Simulation summary

1. CaZn2In (space group Pmma, No. 51): r2SCAN meta-GGA hyperbolic bandwidth 0.00 eV, ⟨ε_2^inter⟩ (800–2500 nm) 35
2. La3Mg2Zn7 (space group R-3m): r2SCAN meta-GGA hyperbolic bandwidth 0.00 eV, ⟨ε_2^inter⟩ (800–2500 nm) 49
3. SrCuZn (space group P-6m2): r2SCAN meta-GGA hyperbolic bandwidth 0.00 eV, ⟨ε_2^inter⟩ (800–2500 nm) 21
4. K2Mg5In3 (space group I4/mmm, No. 139): r2SCAN meta-GGA hyperbolic bandwidth 0.43 eV, ⟨ε_2^inter⟩ (800–2500 nm) 26
5. YZrPd2 (space group Amm2, No. 38): r2SCAN meta-GGA hyperbolic bandwidth 0.00 eV, ⟨ε_2^inter⟩ (800–2500 nm) 37
6. SrZnIn3 (space group Cmcm, No. 63): r2SCAN meta-GGA hyperbolic bandwidth 0.06 eV, ⟨ε_2^inter⟩ (800–2500 nm) 24
7. LaIrAuGa2 (space group P4/nmm, No. 129): r2SCAN meta-GGA hyperbolic bandwidth 0.00 eV, ⟨ε_2^inter⟩ (800–2500 nm) 41
8. Mg2Ir2AgZn5 (space group P4/mbm): r2SCAN meta-GGA hyperbolic bandwidth 0.00 eV, ⟨ε_2^inter⟩ (800–2500 nm) 53